Computed values

Crystal  Symmetry  Case  Method  Remark  Result
lutetium sulfide LuS$_2$  P4/nmm  -  r2SCAN  -  unit cell dimension a 3.794 Å; unit-cell edge length c 7.792 Å; mass density 7.080 g/cm^3; mean nearest-neighbour distance 2.750 Å
Mo2SSeTe2  P3m1  -0.75% biaxial strain in the (0001) plane  PBE+D3(BJ)  -  atomic volume 21 Å³ per atom
GeSi$_3$C  Cm  (001)-plane biaxial strain: +2%  PET-OMat-S (machine-learned potential)  -  strain energy E$_s$ 8.221 meV atom⁻¹; average in-plane normal stress (+ tensile, − compressive) 3.926 GPa
tantalum tungsten silicide TaW$_2$Si$_6$  C222  -  r²SCAN+rVV10  doubtful: it includes the strain energy of another functional's geometry  ΔH$_f$ -0.3 eV atom⁻¹